Simulation summary

Ti-V-Zn compound Ti5VZn2 in I4/mmm by r2SCAN meta-GGA → ħω_p (intraband, unscreened) 3.81 eV, smallest principal value of unscreened ħω_p 2.69 eV, lowest plasmon energy 15.90 eV, solar absorptance at zero transmittance 43 %, VLT (10 nm film) 23 %, spectral extent of optical hyperbolicity 0.00 eV